PW91 predicts that Pb2TiSnO6 [P4/mmm] (remark: doubtful) has a CBM effective mass of 0.71 m₀.
DFT (PBE) gives NaAgCl<sub>2</sub> [P-3m1] (biaxially strained by -1.5% in the (0001) plane) a CBM effective mass of 0.40 m₀.
DFT (PBEsol) gives K<sub>3</sub>TaNb<sub>2</sub>O<sub>9</sub> [P4/mmm] ([001], [110] shear strain component = +1.12%) a CBM effective mass of 0.42 m₀.
DFT (PBE) predicts that Na3HF2 [C2/m] (+1.6% uniaxial strain along [100]) has a CBM effective mass of 1.02 m₀.
PBE+D4 predicts that Li2CO3 [C2/m] has a CBM effective mass of 1.73 m₀.
DFT (PBE) gives zinc-blende ZnS a CBM effective mass of 0.17 m₀. In experiments on it, the electron mass is 0.34 m_e (cubic).
DFT (PBEsol) predicts that Pb<sub>2</sub>SbTaO<sub>6</sub> [Amm2] has a CBM effective mass of 0.62 m₀.
WC gives KScSiO4 [P63] (on the lattice of KAlSiO4) a CBM effective mass of 0.57 m₀.
DFT (PBEsol) predicts that ordered Mg<sub>0.5</sub>Cd<sub>0.5</sub>In<sub>2</sub>O<sub>4</sub> [F-43m] (-1% strain applied along the [110] axis) has a CBM effective mass of 0.20 m₀.
GFN1-xTB (tight binding) predicts that AlB<sub>3</sub>N<sub>4</sub> [Imm2] (at 1 GPa) (remark: doubtful: it relaxed to a cell whose proportions differ from the given one's by over 8%) has a CBM effective mass of 1.32 m₀.
GLLB-SC gives SnSi<sub>5</sub>Ge<sub>6</sub> [Pm] (-1.6% strain applied along the [100] axis) a CBM effective mass of 0.27 m₀.
DFT-LDA gives ordered SrHf<sub>0.5</sub>Ti<sub>0.5</sub>O<sub>3</sub> [Amm2] (biaxially strained by -0.75% in the (001) plane) a CBM effective mass of 1.79 m₀.